compound; symmetry; case; theory; ²⁷Al quadrupolar coupling constant [MHz]; local spin population from Voronoi analysis [electrons]
wurtzite AlN; P63mc; Hf on Al's site next to Mg on Al's site, charge +1, spin 1/2, about Cs symmetry, nucleus: Al with 4 N at 1.87 to 1.91 Å, 1.91 Å from the atom with the most spin; r²SCAN on HSE06 geometries; 4.95; -0.004